Calculated properties

According to r2SCAN meta-GGA, Zr4CoCu3Si4As4 (P-42m) has a density of 6.63 g/cm³, a cohesive energy of 4.99 eV/atom and a states at Fermi level of 0.187 per eV per atom.

At the Boltzmann equation in r²SCAN+rVV10 level, AgCsGd$_2$S$_4$ (No. 63) (remark: without scattering by spins) shows a ratio of the best direction's lattice thermal conductivity to the worst's at 300 K by the Boltzmann equation in r2SCAN of 1.63, a lattice thermal conductivity in its worst direction at 300 K by the Boltzmann equation in r2SCAN of 1.92 W/(m K) and a mean lattice thermal conductivity in r2SCAN with dispersion forces at 300 K of 2.34 W/(m K).

According to r2SCAN meta-GGA, Cs$_3$F$_8$Li$_2$Sc (No. 164) has a magnetic moment of 0.00 μB/atom.

At the HSE06 hybrid DFT level, iridium monoboride (No. 186) shows a calculated band gap of 0.00 eV.

According to phonons alone in r²SCAN, at 300 K, AsGaNi$_2$ (No. 31) (spin-orbit: if heavy) has a phonon-limited resistivity at 300 K in r2SCAN, with any correction for spin-orbit coupling of 15.03 μΩ cm and a mean free path of electrons at 300 K in r2SCAN, with any correction for spin-orbit coupling of 10.2 nm.

At the r²SCAN+rVV10 level, BC$_2$ClF$_{12}$O$_2$ (No. 1) shows a magnetic moment of 0.00 μB/atom.

According to r2SCAN meta-GGA, PtSe$_4$Sn (No. 13) (carriers: electrons, per-atom: 0.05) has a superconducting temperature with 0.05 electrons per atom in r2SCAN of 3.5 K, a superconducting temperature by anisotropic theory with 0.05 electrons per atom in r2SCAN of 3.9 K, an electron-phonon coupling λ with 0.05 electrons per atom in r2SCAN of 0.61 and a logarithmic mean energy of the phonons that couple with 0.05 electrons per atom in r2SCAN of 13.7 meV.

At the r2SCAN meta-GGA level, Sb$_6$Sn$_5$ (No. 166) shows a magnetic moment of 0.00 μB/atom.

According to r2SCAN meta-GGA, F$_9$Ga$_3$H$_4$N (No. 186) has a magnetic moment of 0.00 μB/atom.

According to r2SCAN meta-GGA, the (101) surface of Rb2SnTe4 (Pnma) has a surface energy of 0.16 J/m2.

At the r²SCAN+U level, BaCo$_3$Ge$_3$O$_{12}$Pb$_2$ (No. 173) shows a bulk modulus of 57 GPa.

According to phonons alone in PBEsol, at 300 K, HfZrN2 (R-3m) has a mean free path of electrons at 300 K of 6.0 nm.

At the HSE06 hybrid DFT level, Cr$_2$O$_4$Sr (No. 62) shows a formation energy of -2.51 eV/atom.

At the HSE06, intrinsic part, bands filled at 300 K level, MgPdCu2AuBi (Cm) shows a spin Hall conductivity in HSE06 of 462 ħ/e S/cm and a spin Hall conductivity in HSE06 with the spin along its own flow of 270 ħ/e S/cm.

At the TASK level, AsGaGeO$_2$Y$_2$Zn (No. 160) shows a calculated excess of the least direct gap over the band gap in TASK of 0.39 eV.

At the HSE06+D3 level, NbReSe$_4$ (No. 51) shows a calculated band gap of 0.75 eV.

According to HSE06 hybrid DFT, AlN$_4$PZn$_2$ (No. 31) has a calculated least direct gap of 4.21 eV, a density of 4.88 g/cm³ and an energy above competing phases of -8 meV/atom.

According to r2SCAN meta-GGA, aluminum diboride (No. 191) (spin-orbit: if heavy) has a logarithmic mean energy of the phonons that couple of 47.2 meV, a London penetration depth without defects in r2SCAN, with any correction for spin-orbit coupling of 26 nm, a coherence length without defects in r2SCAN, with any correction for spin-orbit coupling of 520 nm, a spread of the superconducting gap over the Fermi surface in r2SCAN, with any correction for spin-orbit coupling of 99 % and a product of λ and the phonons' mean square energy in r2SCAN, with any correction for spin-orbit coupling of 1621 meV².

At the r²SCAN+rVV10 level, Ge$_3$Y (No. 63) shows a volume of 20.4 Å³/atom.

According to Boltzmann equation in r²SCAN+U, Hf$_2$O$_9$V$_2$ (No. 64) (temperature: 300) has a mean lattice thermal conductivity in r2SCAN+U at 300 K of 3.24 W/(m K), a lattice thermal conductivity in its worst direction at 300 K by the Boltzmann equation in r2SCAN+U of 2.78 W/(m K), a ratio of the best direction's lattice thermal conductivity to the worst's at 300 K by the Boltzmann equation in r2SCAN+U of 1.34, a mean width of the phonons, as a share of their frequency, in r2SCAN+U at 300 K of 3.1 % and a share of the lattice thermal conductivity that is tunnelling between modes at 300 K by the Boltzmann equation in r2SCAN+U of 16.23 %.

According to HSE06+D3, Ga$_4$Se$_5$Zn (No. 156) has a formation energy of -0.66 eV/atom.

At the r2SCAN meta-GGA level, the Ir$_5$Li$_3$NiZn (20$\bar{1}$) surface (No. 8) (non-spin-polarized) shows a surface energy of 1.76 J/m2.

According to rev-vdW-DF2, AlBaSi (No. 129) has a magnetic moment of 0.00 μB/atom.

At the HSE06 hybrid DFT level, GaSeSi (No. 166) shows a complexity factor of the electrons in HSE06 of 0.9, an electron mass in HSE06, in the lightest direction of 0.16 mₑ, an electron mass in HSE06, in the heaviest direction of 0.19 mₑ, a least vertical distance from the electrons' band to the next, near its edge, in HSE06 of 0.29 eV, an assured complexity factor of the electrons in HSE06 of 0.9 and an assured density-of-states mass of the electrons in HSE06 of 0.15 mₑ.